Compound; Space group; Case; Method; Remark; Result
Cu5 Rh4; I4/mmm, no. 139; -; LDA; -; density of states N(E) averaged over approximately EF ± 0.4 eV 1.054 states/eV per atom
Ge4 Pd2 Pt1; R-3m, no. 166; Ni at the Pt position, 1 in 4; PBEsol; -; density of states N(E) averaged over approximately EF ± 0.4 eV 0.366 states/eV per atom
Ag8 Y3; C2/m, no. 12; -; HISS; -; density of states N(E) averaged over approximately EF ± 0.4 eV 0.370 states/eV per atom
Au2 Pd1 Zn2; R-3m, no. 166; neutral Au-site vacancy, 35-atom cell; r2SCAN+SOC; -; density of states N(E) averaged over approximately EF ± 0.4 eV 0.244 states/eV per atom
Co8 In1 Zr3; P3m1, no. 156; Hf at the Zr position (next to 12 Co and 4 Zr), 16.7% Hf; HSE06; -; "density of states N(E) averaged over approximately EF ± 0.4 eV 0.409 states/eV per atom; degree of spin polarisation around EF 2.27 %; net spin magnetic moment per cell 25.14 Bohr magnetons; max. atomic spin moment ms 2.066 Bohr magnetons"
Ge1 Rh4 Sb3 Sr2; P-4m2, no. 115; neutral Rh-on-Sb antisite defect (4-fold site), 30-atom cell; r2SCAN; -; density of states N(E) averaged over approximately EF ± 0.4 eV 0.626 states/eV per atom
Pt8 Rh1; I4/mmm, no. 139; Ag at the Pt position (next to 11 Pt and 1 Rh), 1 in 24; rev-vdW-DF2; doubtful: the average over energy may be far from the value at the Fermi level itself, and can even change the other way; density of states N(E) averaged over approximately EF ± 0.4 eV 1.553 states/eV per atom
Mg2PdGa8; P4/mmm; neutral Ga vacancy (site 1 of 3), 33-atom cell; r2SCAN; doubtful: a reported test of magnetic order or of stability may not show what is said of it; density of states N(E) averaged over approximately EF ± 0.4 eV 0.287 states/eV per atom
Ga9 Sc1 Y2; P4/mmm, no. 123; neutral Y self-interstitial, 24-atom cell; HSE06; -; density of states N(E) averaged over approximately EF ± 0.4 eV 0.338 states/eV per atom
AlB2-type magnesium diboride; P6/mmm, no. 191; Zr at the Mg position, 12.5% Zr; r2SCAN; -; density of states N(E) averaged over approximately EF ± 0.4 eV 0.192 states/eV per atom
LaRuSi2; P21/m; Y substituting for La, 1 in 8; r2SCAN; -; density of states N(E) averaged over approximately EF ± 0.4 eV 0.388 states/eV per atom
Zr2RuPt3Si4; P-4m2; Ta substituting for Zr, 1 in 8; vdW-DF2; -; density of states N(E) averaged over approximately EF ± 0.4 eV 0.301 states/eV per atom